DFT results

crystal	symmetry	case	theory	largest principal component of the elastic dipole tensor P [eV]
Mo	Im-3m, cubic	H interstitial (H_i), supercell size: 108 sites	r²SCAN	5.4